{"compound": "tetragonal intermetallic Ba2PdAg3Bi4", "space_group": "P-4m2", "method": "r2SCAN+rVV10", "electrons per atom (filled shells, Bi 6s)": 1.8, "band centre from the Fermi level (filled shells, Bi 6s) [eV]": -11.09, "electrons per atom (filled shells, Bi 6p)": 3.9, "band centre from the Fermi level (filled shells, Bi 6p) [eV]": -2.69}
{"compound": "Ta6AlGe", "space_group": "Pm-3", "method": "r2SCAN meta-GGA", "electrons per atom (filled shells, Ta 5d)": 4.1, "band centre from the Fermi level (filled shells, Ta 5d) [eV]": -2.02, "electrons per atom (filled shells, Al 3p)": 2.4, "band centre from the Fermi level (filled shells, Al 3p) [eV]": -2.86, "electrons per atom (filled shells, Ge 4s)": 1.3, "band centre from the Fermi level (filled shells, Ge 4s) [eV]": -9.57}
{"compound": "monoclinic YCl3·6H2O", "space_group": "P2/c", "method": "r2SCAN+rVV10", "electrons per atom (filled shells, Cl 3p)": 5.6, "band centre from the valence band top (filled shells, Cl 3p) [eV]": -0.55}
{"compound": "PaFeAsN", "space_group": "P4/nmm", "method": "r2SCAN meta-GGA", "electrons per atom (filled shells, As 4s)": 1.5, "band centre from the Fermi level (filled shells, As 4s) [eV]": -11.69, "electrons per atom (filled shells, As 4p)": 3.8, "band centre from the Fermi level (filled shells, As 4p) [eV]": -3.71, "electrons per atom (filled shells, N 2p)": 3.6, "band centre from the Fermi level (filled shells, N 2p) [eV]": -4.15}